DFT results

Compound  Case  Functional  Remark  Result
orthorhombic Hf0.5Zr0.5O2(100) on amorphous SiO2  Zr atom (bonded to 7 O at 1.99 to 2.60 Å; 2.4 Å from the defect's centre; 3.9 Å into the orthorhombic Hf0.5Zr0.5O2 from the interface) at an O vacancy (charge +2; 1.8 Å into the orthorhombic Hf0.5Zr0.5O2 from the interface) in a stack  r2SCAN ΔSCF on HSE06 geometries  atoms' shifts narrowly missed their lab check; one small model of the interface; the alloy is an ordered stand-in  Zr 3d BE shift vs. the same atom without the defect 0.24 eV
m-zirconia  hydrogen–vacancy complex (H(i)–V(O)), charge -1, on the O site with 4 Zr at 2.15 to 2.27 Å, atom: Zr with 1 H at 1.99 Å and 6 O at 2.09 to 2.29 Å, 2.0 Å from the defect  HSE06 ΔSCF on r2SCAN geometries  such values missed their lab check, which had only other elements  ΔBE(Zr 3d) vs. defect-free bulk -1.72 eV